Calculated properties

clean (0001) facet of Ru, reaction SiH3(nBu) → C4H11Si* + H* (by C-H scission; SiH3(nBu) = butylsilane), 1.01 nm² cell / rev-vdW-DF2//r2SCAN+rVV10 (remark: not checked against measurements; other bonds change too) / E(adsorbed products) − E(separated reactants) -2.44 eV
the gas-phase dissociation C4H2 → CHCC + CH, parent molecule: butadiyne / CCSD(T)//ωB97X-D3(BJ) (remark: not checked against measurements) / BDE(0 K) 8.73 eV
amorphous phase of InGaZnO4 (270 K/ps quench), In atom (neighbours O at 2.04, 2.08, 2.08 and 2.09 Å; nearest metal In at 3.12 Å; 2.55 Å from the defect) at interstitial H (charge +1; as a hydroxyl; nearest metals Zn at 2.4 Å, In at 2.6 Å, Ga at 2.6 Å, In at 2.8 Å and In at 2.9 Å) / r²SCAN (remark: not checked against measurements; a learned potential made the glass; without the cell's charged background, about 0.2 eV higher per unit of positive charge; with the core hole its sign may differ) / initial-state chemical shift of the In 1s binding energy from its mean in the defect-free film 0.53 eV / initial-state ΔBE(In 1s) vs. the same atom without the defect 0.51 eV
diamond cubic silicon (Fd-3m), Sc at an interstitial site, charge +1, spin 1, about C3v symmetry, nucleus: Si with 4 Si at 2.35 to 2.48 Å and 1 Sc at 2.77 Å, 2.77 Å from the atom with the most spin, mean of 3 alike / HSE (remark: the ground state is unsure; the isotropic part lacks core polarization) / ²⁹Si A-tensor principal component of least magnitude 0.71 MHz / intermediate-magnitude principal value of the ²⁹Si hyperfine tensor 5.24 MHz / ²⁹Si HF tensor principal value A_ii (largest in magnitude) 6.21 MHz
layered hexagonal Al0.75Sc0.25N doped with 2.08 cat% B, held flat, stress-free, one quasi-random Al35Sc12BN48 cell / r2SCAN+rVV10 / mean Bader net atomic charge on aluminum 2.51 e / mean Bader net atomic charge on scandium 1.88 e / mean Bader net atomic charge on boron 2.24 e / mean Bader net atomic charge on nitrogen -2.35 e
amorphous In2O3 (a-In2O3), O atom (bonded to 4 In; 3.69 Å from the defect) at interstitial H (charge +1; as a hydroxyl; nearest metals In at 2.5 Å, In at 2.5 Å, In at 2.7 Å, In at 2.8 Å and In at 2.9 Å) / r²SCAN (remark: not checked against measurements; a learned potential made the glass; without the cell's charged background, about 0.2 eV higher per unit of positive charge; with the core hole its sign may differ) / initial-state chemical shift of the O 1s binding energy from its mean in the defect-free film 0.30 eV / initial-state ΔBE(O 1s) vs. the same atom without the defect 0.10 eV
gas-phase SnCl2(CO) fragmenting into SnCl(CO) and atomic chlorine / PBE0-D3(BJ)//ωB97X-D3(BJ) (remark: not checked against measurements) / BDE(0 K) 3.76 eV
gaseous BMe(OH2), name: aqua(methyl)boron / ωB97M-V without VV10//ωB97X-D3(BJ) (remark: not checked against measurements) / isotropic static electronic polarizability 6.57 Å3
α-Al2O3(0001), hydroxylated, 15.3 bridging OH groups/nm², reaction O-H* + InMe3 → O-InMe2* + CH4 (first ligand exchange), 1.37 nm² cell / transition-state theory on rev-vdW-DF2//r2SCAN+rVV10 (remark: r2SCAN+rVV10 missed its lab check on barriers) / log₁₀ of the first-order rate constant for reaction from the adsorbed state, in s⁻¹, at 300 °C 5.0 / log₁₀ of the first-order rate constant for reaction from the adsorbed state, in s⁻¹, at 400 °C 6.2
a-SiO2 (4.1 OH/nm²), C atom (in C12H33HfN4; bonded to 3 H and N; C-N 1.48 Å) of reacted Hf(NEtMe)4 (turned into C12H33HfN4 (with H from the slab, on O)), coverage 0.69 per nm² / r2SCAN ΔSCF on r2SCAN+rVV10 geometries (remark: not checked against measurements; one small patch, and a learned potential made the glass; the surface is metastable, as it has a lower form; other products may be lower) / E_B(C 1s) − E_B(C 1s of C bonded to 3 H and one N in gaseous TEMAH) -0.08 eV / initial-state C 1s binding energy shift with respect to C bound to 3 H and N in gaseous TEMAH 0.54 eV / relaxation contribution to the C 1s chemical shift, referenced to C bonded to 3 H and one N in the free Hf(NEtMe)4 molecule -0.62 eV
hydroxylated wurtzite ZnO(0001) with a bridging OH density of 5.6 × 10¹⁴ cm⁻², surface Zn atom (bonded to 3 O, and to N of the adsorbate; 1.1 Å below the adsorbate-free surface's top heavy atom) beside the adsorbed product of the step OH* + aniline → NHPh* + H2O, coverage 0.92 per nm² / HSE06 ΔSCF on r2SCAN+rVV10 geometries (remark: the slab has an unscreened polarization field; the slab's own field lowers the top's lines by roughly 0.2 eV against the substrate's; the product may have lower forms) / ΔE_B(Zn 2p3/2) relative to the substrate line 0.23 eV
gas-phase dissociative ionization e⁻ + Mo(NtBu)2H → Mo(NtBu)2⁺ + H + 2 e⁻ / r2SCAN-D4//ωB97X-D3(BJ) (remark: not checked against measurements) / minimum energy thermochemically required for the reaction at 0 K 9.21 eV
gas-phase reaction HfCp2Cl2 + SiH3NHSiH3 → Hf(N(SiH3)2)Cp2Cl + HCl, second reactant: a molecular model of an imide bridge; surface modeled: silicon nitride / transition-state theory with Eckart tunneling on ωB97M-V//ωB97X-D3(BJ) (remark: not checked against measurements) / decadic logarithm of the reaction rate constant in cm³ per molecule per second at 100 °C in the high-pressure limit -26.1 / decadic logarithm of the reaction rate constant in cm³ per molecule per second at 200 °C in the high-pressure limit -24.1 / decadic logarithm of the reaction rate constant in cm³ per molecule per second at 300 °C in the high-pressure limit -22.8 / decadic logarithm of the reaction rate constant in cm³ per molecule per second at 400 °C in the high-pressure limit -21.8
zinc-blende boron nitride, vacancy on the B sublattice, charge -1, spin 1, about Cs symmetry, nucleus: B with 4 N at 1.51 to 1.60 Å, 3.04 Å from the atom with the most spin, mean of 2 alike / r2SCAN on HSE06 geometries / nuclear quadrupole coupling constant of ¹¹B -0.81 MHz / N↑ − N↓ in the atom's Voronoi cell -0.001 electrons
gas-phase dissociation SiH2(PMe3)⁻ (in loosely held pieces) → SiH(PMe3)⁻ + H / ωB97M-V//ωB97X-D3(BJ) (remark: not checked against measurements; the ion is at best metastable; a dipole-bound anion wouldn't show in this basis) / 0 K dissociation energy 2.46 eV
monoclinic hafnium oxide, interstitial O, net spin 0 μB at charge 0 and 1 μB at charge -1 / HISS (remark: a lower electronic state was found; one charge is never the lowest (negative U); one vibration describes it poorly; from an extrapolated curve; such values missed their lab check) / S (q = -1, from the q = 0 geometry) 150